Calculated properties

## TlMn8Sr8Na7H48 (Imm2)
DFT-r2SCAN results
bulk modulus K: 35 GPa

## cristobalite-type boron arsenate
DD-RSH-CAM with spin-orbit coupling results
theoretical band gap: 9.54 eV